DFT results

SiH3SiH2SiH2 on Co/Si-terminated CoSi(100) with 8.5 preadsorbed Cl atoms/nm², 1.17 nm² cell by r2SCAN+rVV10//rev-vdW-DF2 (remark: the same calculation in rev-vdW-DF2 missed its lab check on clean surfaces; the surface itself rearranges; the layer rearranges into a higher form than its reference, and a lower one may exist; an adsorbate has partly split; an adsorbed state may be short-lived; the clean surface was searched harder than the layer; the slab's lower magnetic state isn't used) → weakening of adsorption relative to the clean surface (positive if weaker) 4.50 eV
hydroxylated monoclinic ZrO2(-111), with 4.5 bridging OH per nm², C atom (bonded to 2 H and 2 C) of intact adsorbed EtCOOH, coverage 0.75 per nm² by PBEsol ΔSCF on r2SCAN+rVV10 geometries (remark: not checked against measurements; at best metastable, as a reacted form is lower; a bond of the surface opens) → core-level C 1s binding-energy shift (relative to C bonded to 2 H and 2 C in gaseous EtCOOH) -1.25 eV
bare monoclinic HfO2(-111), C atom (bonded to 3 H and N; C-N 1.44 Å; one of 7 alike) of intact adsorbed Sn(NMe2)4, coverage 0.76 per nm² by PBEsol ΔSCF on r2SCAN+rVV10 geometries (remark: not checked against measurements) → C 1s CLS w.r.t. C coordinated to 3 H and 1 N in a free Sn(NMe2)4 molecule -0.80 eV
4H-CSi, magnesium-for-silicon substitution adjacent to an oxygen interstitial defect, 4H polytype, charge -2, on the Si site with 4 C at 1.88 to 1.89 Å and the C site with 4 Si at 1.88 to 1.90 Å, atom: C with 1 O at 1.42 Å, 2 Si at 1.76 Å and 1 Mg at 2.18 Å, 1.4 Å from the defect by HSE06 ΔSCF on r2SCAN geometries (remark: such values missed their lab check) → C 1s XPS chemical shift vs. the equivalent site in the defect-free crystal -1.18 eV, C 1s binding energy minus its site-averaged value in the defect-free lattice -1.20 eV
amorphous multicomponent oxide with In, Ga and Zn cations in a mole ratio of 5:1:3, O atom (bonded to 1 In, 1 Ga and 2 Zn; 3.43 Å from the defect) at interstitial H (charge +1; as a hydroxyl; nearest metals Zn at 2.3 Å, Zn at 2.4 Å, Zn at 2.6 Å, In at 2.8 Å and Zn at 3.0 Å) by LAK on r2SCAN geometries (remark: such values missed their lab check; a learned potential made the glass) → ¹⁷O C_Q 2.78 MHz
Ag5 adsorbed on single-layer 1T-SnS2, lowest form found, unreacted with the surface by PBEsol (remark: the same calculation in r2SCAN+rVV10 missed its lab check) → E_b = [n E_adatom/slab − E_cluster/slab − (n − 1) E_slab]/n 0.19 eV, ΔE for detaching one adatom to infinite separation on the surface 0.22 eV, excess energy per atom relative to the bulk metal 0.96 eV, binding energy per atom relative to free atoms (positive = bound) 2.13 eV, energy to split into supported clusters of 3 and 2 atoms 1.11 eV
2H-Se2W, oxygen-for-selenium substitution adjacent to a hydrogen interstitial defect, 2H polytype, at the measured lattice, charge 0, C3v symmetry, atom: the defect's H, with 1 O as neighbours by r2SCAN (remark: a nearby empty level may soften the modes too much) → ω_E (stiffest axis, all other atoms clamped) 3213 cm⁻¹, middle principal Einstein frequency of the atom with the rest of the lattice held fixed 729 cm⁻¹, Einstein wavenumber along the softest principal axis (all other atoms fixed) 723 cm⁻¹
clean W(110), W atom (in Cl3W; bonded to 3 Cl, and to 4 W of the surface) of the adsorbed product of the step WCl4* → WCl3* + Cl* (earlier: WCl5 dissociates at its bond to Cl), coverage 0.88 per nm² by r2SCAN ΔSCF on r2SCAN+rVV10 geometries (remark: its lab check passed, but had no case like this; the product may have lower forms; less sure for a transition metal in a compound) → BE(W 4f7/2) relative to the Fermi edge with single-line experimental calibration 31.33 eV, E_B(W 4f7/2) − E_B(substrate W 4f7/2) -0.06 eV, initial-state component of the W 4f7/2 binding energy shift with respect to the substrate line 0.24 eV, final-state (screening) contribution to the W 4f7/2 binding energy shift from the substrate line -0.30 eV
potassium-doped Hf0.5Zr0.5O2, monoclinic P21/c polymorph, 6.25% cation-site substitution, 4.69% of O sites vacant as compensation, stress-free, one quasi-random Hf15Zr15K2O61 cell by r2SCAN+rVV10 → effective coordination number of O 3.3, mean bond length around O 2.127 Å
amorphous In-Zn oxide (In:Zn = 1:2), O atom (bonded to 3 In and 1 Zn; 3.95 Å from the defect) at interstitial H (charge +1; as a hydroxyl; nearest metals Zn at 2.5 Å, Zn at 2.5 Å, Zn at 2.7 Å, Zn at 2.7 Å and In at 2.8 Å) by HSE06 on r2SCAN geometries (remark: such values missed their lab check; a learned potential made the glass; the sign means little, as η is near 1) → ¹⁷O C_Q 2.46 MHz
bilayer of a-Al2O3 on top of a-InGa3Zn2O8, Ga vacancy with added H (charge -2; 1.6 Å into the amorphous InGa3Zn2O8 from the interface; nearest its centre are O at 1.0 Å, Zn at 1.3 Å and H at 1.3 Å) in a stack by PBEsol on HSE06 geometries (remark: atoms' shifts narrowly missed their lab check; one small model of the interface; includes a wider rearrangement of the stack; atoms move off their sites) → initial-state O 1s binding energy shift due to the defect, for a single atom 3.4 Å from the defect centre -0.23 eV, initial-state Al 2p binding energy shift due to the defect, for a single atom 3.7 Å from the defect centre -0.96 eV, initial-state O 1s binding energy shift due to the defect, for a single atom 3.9 Å from the defect centre -1.71 eV, initial-state O 1s binding energy shift due to the defect, for a single atom 4.0 Å from the defect centre -0.13 eV, initial-state O 1s binding energy shift due to the defect, for a single atom 4.1 Å from the defect centre -0.13 eV, initial-state Al 2p binding energy shift due to the defect, for a single atom 4.2 Å from the defect centre -0.33 eV
wurtzite AlN, lithium-for-aluminum substitution adjacent to a hydrogen interstitial defect, charge 0, spin 1/2, about Cs symmetry, nucleus: Al with 4 N at 1.88 to 1.90 Å, 4.63 Å from the atom with the most spin, mean of 2 alike by HSE06 → ²⁷Al quadrupolar coupling constant -2.09 MHz, quadrupolar asymmetry parameter η_Q 0.84, spin-up minus spin-down electron count in the atom's Voronoi cell 0.003 electrons, N_p↑ − N_p↓ in the atom's PAW sphere 0.002 electrons, d-orbital spin population in the atom's PAW sphere 0.001 electrons